Calculations on gaseous GeH2MeCl (name: chloro(methyl)germane) with r2SCAN-D4//ωB97X-D3(BJ) (remark: not checked against measurements) yield a vertical ionization potential of 10.48 eV and an adiabatic IP of 9.98 eV. With B2GP-PLYP-D3(BJ)//ωB97X-D3(BJ), we obtain for gaseous MoH(CO)4 (name: tetracarbonylhydridomolybdenum) (remark: not checked against measurements) a vertical ionization potential of 8.08 eV, an adiabatic IP of 7.32 eV, a vertical electron affinity of 2.29 eV, an adiabatic electron affinity of 3.16 eV and a first VDE of the corresponding monoanion of 3.49 eV. Calculations on gaseous P(OMe)3 (name: trimethoxyphosphine) with r2SCAN-D4//ωB97X-D3(BJ) (remark: not checked against measurements) yield a vertical ionization potential of 8.81 eV and an adiabatic IP of 7.82 eV. Calculations on gaseous BF(OH) (name: fluoro(hydroxo)boron) with CCSD(T)//ωB97X-D3(BJ) (remark: not checked against measurements) yield a vertical ionization potential of 9.33 eV, an adiabatic IP of 7.63 eV, a vertical electron affinity of 0.55 eV, an adiabatic electron affinity of 0.82 eV and a first VDE of the corresponding monoanion of 1.17 eV. With B2GP-PLYP-D3(BJ)//ωB97X-D3(BJ), we obtain for gaseous CoCl2(SMe2) (name: dichloro(dimethyl sulfide)cobalt) (remark: not checked against measurements) a vertical ionization potential of 9.27 eV, a vertical electron affinity of 1.93 eV, an adiabatic electron affinity of 2.03 eV and a first VDE of the corresponding monoanion of 2.15 eV. With r2SCAN-D4//ωB97X-D3(BJ), we obtain for gaseous NbBr3 (name: niobium tribromide) (remark: not checked against measurements) a vertical ionization potential of 7.74 eV, an adiabatic IP of 7.61 eV, a vertical electron affinity of 1.92 eV, an adiabatic electron affinity of 2.19 eV and a first VDE of the corresponding monoanion of 2.41 eV. Calculations on gaseous CClBr2I (name: dibromochloroiodomethane) with PBE0-D3(BJ)//ωB97X-D3(BJ) yield a vertical ionization potential of 9.41 eV. Calculations on gaseous TiCp(OMe) (name: (cyclopentadienyl)(methoxo)titanium) with B2GP-PLYP-D3(BJ)//ωB97X-D3(BJ) (remark: not checked against measurements) yield a vertical ionization potential of 6.00 eV and an adiabatic IP of 5.90 eV. Calculations on gaseous GaBr2I (name: dibromoiodogallium) with PBE0-D3(BJ)//ωB97X-D3(BJ) yield a vertical ionization potential of 9.86 eV. Calculations on gaseous Rh(CO)2(NO) (name: dicarbonyl(nitrosyl)rhodium) with ωB97M-V//ωB97X-D3(BJ) (remark: not checked against measurements) yield a vertical ionization potential of 8.60 eV, a vertical electron affinity of 1.56 eV, an adiabatic electron affinity of 1.85 eV and a first VDE of the corresponding monoanion of 2.16 eV. Calculations on gaseous OsH3 (name: osmium trihydride) with B2GP-PLYP-D3(BJ)//ωB97X-D3(BJ) (remark: not checked against measurements) yield a vertical ionization potential of 8.70 eV, an adiabatic IP of 8.43 eV and a vertical electron affinity of 0.87 eV. Calculations on gaseous HfCl3(NH3) (name: amminetrichlorohafnium) with B2GP-PLYP-D3(BJ)//ωB97X-D3(BJ) (remark: not checked against measurements) yield a vertical ionization potential of 6.79 eV, an adiabatic IP of 5.79 eV, a vertical electron affinity of 0.74 eV, an adiabatic electron affinity of 1.00 eV and a first VDE of the corresponding monoanion of 1.25 eV.